Simulation summary

r²SCAN predicts that AlSb (F-43m) with Be on 6.25% of the Al sites (1.1×10²¹ cm⁻³) (periodic array of neutral dopants, at the undoped r2SCAN+rVV10 lattice, no spin-orbit coupling) (remark: the same calculation in HSE06 missed its lab check) has a computed change in the band gap on doping (between the host-like band edges) of -0.027 eV.
r²SCAN predicts that the Zr_Ga-N_O associate in β-Ga2O3 (global-minimum configuration found for each charge state) (remark: the pair may not be bound; not checked against measurements) has a relaxation volume (charge +1, Fermi level at the valence band top) of 10.2 Å³ and a relaxation volume (charge +1, Fermi level at the conduction band bottom) of 17.4 Å³.
r²SCAN+rVV10 on rescaled rev-vdW-DF2 geometries predicts that one Cu-for-Al substitution 2.9 Å deep in NiAl(100) with Al termination (remark: the same calculation in rev-vdW-DF2 missed its lab check on pure metals) has a segregation energy (from the like site 5.7 Å deep, negative if this site is favored) of -0.20 eV.
GGA-PBEsol gives PtAl2 (space group Fm-3m) (fluorite-type structure, under a constant hydrostatic pressure of 8 GPa, in tension along [100], other stresses relaxed, stress and strain counted from the hydrostatic state) (remark: not checked against measurements; in r2SCAN an instability sets in before the peak) an ideal tensile strength (first peak of the true stress) of 46.0 GPa and an engineering tensile strain at the peak stress of 55 %.
HISS gives an O vacancy with added NH near the interface of SiO2 on the polar faces of 4H-SiC (0.7 Å inside the amorphous SiO2 layer from interface 2, which it forms with the C face ((000-1)) of 4H-SiC) (remark: one site in one model; one charge is only metastable; its rebonding leaves an atom further out short of a bond; the same calculation in HSE06 missed its lab check) a transition level above valence band of 4H-SiC (0/-1) of 4.73 eV and a transition level above valence band of 4H-SiC (0/-2) of 4.07 eV.
r²SCAN+rVV10 predicts that the band of the Ge-H stretch of GeH bonded to Ge and two Si (one mode per cell) at the reacting site after the step Ge2H6(g) → Ge2H5* + H* (at the two atoms of one dimer (bare Ge and bare Ge)) on otherwise H-covered Si(001)-2×1 (2.4 nm² cell) (remark: not checked against measurements; the product may have lower forms) has an infrared intensity (per cell, field normal to the surface) of 18 km/mol.
DD-PBE0 on HSE06 geometries predicts that the Hf_Si-C_Si associate in β-Si3N4 (space group P6_3/m, no. 176) (charge +1, spin 1/2, about C1 symmetry, nucleus: C with 3 N at 1.34 to 1.39 Å, part of the defect, 2.67 Å from the atom with the most spin) has an isotropic ¹³C hyperfine coupling a of 0.06 MHz, an axial ¹³C hyperfine coupling b (A∥ = a + 2b) of 0.77 MHz and a net spin on the atom (in its Voronoi cell) of 0.000 electrons.
r²SCAN on r²SCAN+rVV10 geometries gives an N atom (in C8H25N4Zr; bonded to 2 C and Zr; one of 3 alike) of reacted Zr(NMe2)4 (turned into C8H25N4Zr (with H from the slab, on O)) on Si0.5Ge0.5(100), with OH on each dimer's Si and H on its Ge, on alternate sides of the row (coverage 0.82 per nm²) (remark: one random arrangement of the alloy; other products may be lower) a Bader charge of N (ground state) of -1.33 e, a Bader charge of N (with the core hole, counting its charge) of -1.22 e, an adsorbate's gain of Bader electrons with the core hole (which overstates the charge transfer) of 0.14 and a range of the initial-state N 1s shifts over the like atoms (highest less lowest) of 0.52 eV.